Simulation summary

We ran r2SCAN on Mn3Si in Pmm2, No. 25 and found that its net spin moment is 0.00 μ_B/atom.

When NiTi2O2(PO4)2 in P21/c is calculated with HSE06, the calculated minimum direct band gap is 4.66 eV.

When KNaNbNdO5 in P4/nmm, No. 129 is calculated with r2SCAN, the magnitude of e²qQ/h at the Na site is 1.78 MHz, the highest NQR transition frequency for Na is 0.889 MHz, the electric field gradient (EFG) Vzz at niobium nuclei is 9.55 ×10²¹ V/m², the Nb quadrupolar asymmetry parameter ηQ is 0.00, the magnitude of e²qQ/h at the Nb site is 73.9 MHz and the highest NQR transition frequency for Nb is 12.3 MHz.

We ran r2SCAN on Sr2HfNbO6 in Fm-3m and found that its net spin moment is 0.03 μ_B/atom.